Calculated properties

HSE06-D3(BJ) on r2SCAN+rVV10 geometries gives a 4-layer stack of WS2 in AbA BcB CaC AbA stacking (sites lettered from the bottom, anions in capitals) (remark: not checked against measurements) an electrostatic potential jump from the vacuum below to the vacuum above of -145.4 mV and a perpendicular 2D polarization P_⊥ (positive from bottom to top) of -1.287 pC/m.